Within r2SCAN meta-GGA, the Ba₃SbN(100) surface (Pnma, orthorhombic) is found to have a surface energy of 0.43 J/m2.
CaBaTe₄ (I422, tetragonal) was studied in r²SCAN+rVV10, where its net magnetic moment equals 0.00 μB/atom.
The (001) surface of Pd5ZnSe (P4/mmm) was studied in r2SCAN meta-GGA, where its adsorption energy of H by r2SCAN equals -0.74 eV, its adsorption energy of CO by r2SCAN equals -1.88 eV and its adsorption energy of H less that of CO by r2SCAN equals 1.14 eV.
the W₂HfN(001) surface (P4/nmm, tetragonal) was studied in the study of adsorption in HSE06 (starting from r²SCAN's structures), where its adsorption energy of H by HSE06 equals 0.409 eV.